Rb4PbTiO6 [#12] by r²SCAN+U => density 5.04 g/cm³, energy above competing phases 15 meV/atom
Y2CrTaO7 [#74] by r²SCAN+U => density 6.55 g/cm³, energy above competing phases 49 meV/atom
LiLa2Ge6 [#38] by DFT-r2SCAN => density 6.16 g/cm³, energy above competing phases 102 meV/atom, cohesive energy 4.14 eV/atom, states at Fermi level 0.25 per eV per atom [measured: LiLa2Ge6 (La2AlGe6 type, C2/m): density = 6.07 g/cm³ (single crystal, X-ray density, single-crystal X-ray diffraction)]
Ga6W11Te6S22 [#174] by r²SCAN+rVV10 => density 6.69 g/cm³, energy above competing phases 93 meV/atom, cohesive energy 4.97 eV/atom
PdZn5 [P-62m] by DFT-r2SCAN => density 8.62 g/cm³, energy above competing phases 23 meV/atom, cohesive energy 2.16 eV/atom, states at Fermi level 0.25 per eV per atom
Ag3B5O9 [P-6m2] by DFT-r2SCAN => density 3.61 g/cm³, energy above competing phases 253 meV/atom, cohesive energy 5.53 eV/atom
LiBaYMg2Ag2Sb4 [#11] by DFT-r2SCAN => density 5.56 g/cm³, energy above competing phases 54 meV/atom, cohesive energy 3.20 eV/atom
Pt7VO16 [#12] by r²SCAN+U => density 10.90 g/cm³, energy above competing phases -4 meV/atom